DFT results

r2SCAN meta-GGA run on TaMo2Si6 in No. 139 finished: net moment = 0.0 μB/atom
rev-vdW-DF2 run on PdSe2 in Pa-3 finished: net moment = 0.0 μB/atom
r2SCAN meta-GGA run on Cu4Zn5Al in No. 83 finished: net moment = 0.0 μB/atom
r2SCAN meta-GGA run on Au2SnSb in Pmn21 finished: net moment = 0.0 μB/atom
DFT (PBEsol) run on CoIrSi4 in No. 141 finished: net moment = 0.0 μB/atom
r2SCAN meta-GGA run on BaCa2O3 in No. 164 finished: net moment = 0.0 μB/atom
HSE06+D3 run on AlHTe in No. 61 finished: net moment = 0.0 μB/atom
HSE06 hybrid DFT run on PtGaSnIrS2 in No. 4 finished: net moment = 0.0 μB/atom
r2SCAN meta-GGA run on ThCoSi in P63/mmc finished: net moment = 0.2 μB/atom
HSE06+D3 run on SnTe3O8 in Ia-3 finished: net moment = 0.0 μB/atom
r2SCAN meta-GGA run on ScMgAl6 in No. 225 finished: net moment = 0.0 μB/atom
r2SCAN meta-GGA run on LuAgMgTe3 in No. 186 finished: net moment = 0.0 μB/atom
r²SCAN+rVV10 run on RbBiO2 in No. 60 finished: net moment = 0.0 μB/atom
r2SCAN meta-GGA run on zinc tin nitride in No. 115 finished: net moment = 0.0 μB/atom
r²SCAN+rVV10 run on LiGa2AlAs2Te2 in Pmc21 finished: net moment = 0.0 μB/atom
HSE06 hybrid DFT run on silicon diselenide in No. 122 finished: net moment = 0.0 μB/atom